DD-PBE0 on HSE06 geometries gives a Hf-on-Al substitution adjacent to a Li-on-Al substitution in wurtzite aluminium nitride (P63mc, No. 186) (charge 0, spin 1/2, about C1 symmetry, nucleus: Al with 4 N at 1.87 to 1.91 Å, 1.91 Å from the atom with the most spin) a ²⁷Al nuclear quadrupole coupling constant (NQCC) of 5.81 MHz and a local spin population from Voronoi analysis of 0.001 electrons.

HSE06 hybrid DFT gives a Ba-on-Mo substitution in 3R-moly disulfide (R3m, No. 160) (remark: this charge state isn't settled) a Ba–S nearest-neighbour bond length for charge -3 of 2.73 Å and a displacement of Ba from the lattice site in charge state -3 of 0.47 Å.

HSE06 hybrid DFT predicts that extra O atom at an interstitial site near the amorphous HfO2/amorphous Al2O3 interface (located 3.2 Å from interface 2 within a-HfO2, at q = +2 bonded to 1 Al + 1 Hf + 1 O, at q = -2 bonded to 1 Al + 2 Hf) (remark: one site in one model; this method missed its lab check; includes rebonding) has an E − EV of amorphous HfO2 for the vertical +1 → 0 transition of 3.16 eV, a structural relaxation energy after vertical charging, q = +1 to q = 0 of 1.92 eV, an E − EV of amorphous HfO2 for the vertical 0 → +1 transition of -0.10 eV, a structural relaxation energy after vertical charging, q = 0 to q = +1 of 1.35 eV and an offset ΔQ of the potential energy minima in the configuration coordinate diagram, +1/0 of 9.3 amu^½ Å.

r2SCAN meta-GGA predicts that substitutional Ru on the Co sublattice at the Σ9 (221)[1-10] symmetric tilt boundary in fluorite CoSi2 (0.79 at/nm² of solute) (remark: not checked against measurements) has a segregation energy from the same sort of site in bulk CoSi2 (negative if bound) at the most stable site of -0.80 eV.

r2SCAN meta-GGA predicts that a Mg-on-Ga substitution adjacent to an O-on-P substitution in zinc-blende gallium monophosphide (F-43m, No. 216) (charge -1, Cs symmetry, local vibrational mode: the highest of 3, shared by the defect's O and Mg) has a harmonic wavenumber ν̃ of 503 1/cm, a harmonic mode frequency ω (64-site supercell, Brillouin zone sampled at one point) of 491 1/cm, a harmonic vibrational frequency with ¹⁸O substituted for ¹⁶O at the defect O atom of 482 1/cm and a harmonic wavenumber ν̃ of the ²⁶Mg-labelled defect (²⁶Mg replacing ²⁴Mg) of 499 1/cm.

HSE06 hybrid DFT gives interstitial O near the interface of amorphous Al2O3 on bixbyite In2O3(001) (7.5 Å into the bixbyite In2O3 from interface 1, bonded to 1 In + 2 O at charge +2, bonded to 4 In at charge -2) (remark: one site in one model; one charge is only metastable; the defect moves or rebonds away from this site; its depth differs with its charge; this method missed its lab check; includes rebonding) a vertical level above valence band of bixbyite In2O3 (charge -1 to 0) of 0.54 eV, a structural relaxation energy after vertical charging, q = -1 to q = 0 of 2.34 eV and an offset ΔQ of the potential energy minima in the configuration coordinate diagram, 0/-1 of 17.2 amu^½ Å.

optB88-vdW//rev-vdW-DF2 gives the reaction Ni(acac)2* → Ni(acac)* + acac* on Ni/Si-terminated NiSi(111) precovered with 2.6 Si per nm² (1.54 nm² cell, acac: acetylacetonate) (remark: the same calculation in rev-vdW-DF2 missed its lab check on clean surfaces' barriers; DFT didn't follow the whole path; it binds differently on the clean surface; the clean surface's value is doubtful) a transition-state energy relative to that on the clean surface, both referenced to the gas phase of 0.82 eV.

optB86b-vdW gives a bilayer of GaSe-type In2SeTe (Te-In-In-Se from the bottom) on GaSe-type In2SeTe (Se-In-In-Te from the bottom) sliding from AbbA BaaB to AbbA CbbC stacking (sites lettered from the bottom, anions in capitals) (remark: not checked against measurements; sensitive to the choice of valence shells) an interlayer binding energy (in AbbA BaaB stacking) of 18.95 meV/Å², an E_barrier for interlayer sliding out of AbbA BaaB stacking of 23.83 meV per unit cell, a sliding barrier per area (out of AbbA BaaB stacking) of 1.583 meV/Å², an energy barrier for interlayer sliding away from AbbA CbbC stacking of 19.73 meV per unit cell and a peak interlayer shear stress (out of AbbA BaaB stacking) of 309 MPa.